{"compound": "HfO2(001) (monoclinic, clean surface)", "system": "surface Hf atom (bonded to 6 O, and to Cl of the adsorbate; 1.1 Å below the adsorbate-free surface's top heavy atom) beside intact adsorbed TiCl4, coverage 0.95 per nm²", "method": "PBEsol ΔSCF on r2SCAN+rVV10 geometries", "remark": "its lab check passed, but had no case like this; the surface is metastable, as it has a lower form; at best metastable, as a reacted form is lower; less sure for a transition metal in a compound", "XPS chemical shift of Hf 4f7/2 from the substrate component [eV]": 0.40}